Computed values

H₂O on Rh(111) with 1.9 preadsorbed MeCp ligands per nm², surface cell area 1.57 nm² by optB88-vdW//rev-vdW-DF2 (remark: the same calculation in rev-vdW-DF2 missed its lab check on clean surfaces; the clean surface's cell may differ in width; it binds differently on the clean surface) → shift in adsorption energy vs. the clean surface (positive if weaker) 0.05 eV
Si3H8 adsorbed on Ni/Si-terminated NiSi(111) precovered with 8.6 CO per nm², 1.16 nm² cell by RPBE//rev-vdW-DF2 (remark: the same calculation in rev-vdW-DF2 missed its lab check on clean surfaces; the surface itself rearranges; an adsorbed state may be short-lived) → shift in adsorption energy vs. the clean surface (positive if weaker) 0.07 eV
CH3 adsorbed on Mo(110) precovered with 2.3 acac per nm², 1.75 nm² cell, acac: acetylacetonate by RPBE//rev-vdW-DF2 (remark: the same calculation in rev-vdW-DF2 missed its lab check on clean surfaces; the layer has a lower arrangement that the search missed; the clean surface's cell may differ in width) → shift in adsorption energy vs. the clean surface (positive if weaker) 0.26 eV
AlH(CH3)2 adsorbed on Al-terminated θ-CuAl2(001) precovered with 1.1 iPr-amd per nm², 1.83 nm² cell, iPr-amd: N,N'-diisopropylacetamidinate by RPBE//rev-vdW-DF2 (remark: the same calculation in rev-vdW-DF2 missed its lab check on clean surfaces; the clean surface's cell may differ in width) → shift in adsorption energy vs. the clean surface (positive if weaker) 0.43 eV
H₂O on the cymene-covered Ru(10-15) surface (0.6 cymene nm⁻²), 1.69 nm² cell, cymene: p-cymene by rev-vdW-DF2 (remark: this method missed its lab check on clean surfaces; the search may have missed a lower arrangement of the layer; the clean surface's cell may differ in width) → shift in adsorption energy vs. the clean surface (positive if weaker) 0.02 eV
NH₃* on Ir(211) with C5H5 preadsorbed at 1.6 nm⁻², surface cell area 1.82 nm² by r²SCAN+rVV10//rev-vdW-DF2 (remark: the same calculation in rev-vdW-DF2 missed its lab check on clean surfaces; the clean surface's cell may differ in width) → shift in adsorption energy vs. the clean surface (positive if weaker) 0.28 eV
Sc(N(CH3)2)3 adsorbed on Al/Sc-terminated Al3Sc(111) precovered with 5.4 C2H5 per nm², surface cell area 2.03 nm² by optB88-vdW//rev-vdW-DF2 (remark: the same calculation in rev-vdW-DF2 missed its lab check on clean surfaces; it binds differently on the clean surface) → shift in adsorption energy vs. the clean surface (positive if weaker) 1.73 eV
SiH3N(CH3)2 adsorbed on Si-terminated IrSi(011) (axes b < a < c) precovered with 2.5 CH2CHCH2 per nm², 1.57 nm² cell by RPBE//rev-vdW-DF2 (remark: the same calculation in rev-vdW-DF2 missed its lab check on clean surfaces; the layer rearranges into a higher form than its reference, and a lower one may exist; it may split as it lands; a pose with a barely broken bond is lower; an adsorbed state may be short-lived) → shift in adsorption energy vs. the clean surface (positive if weaker) 1.69 eV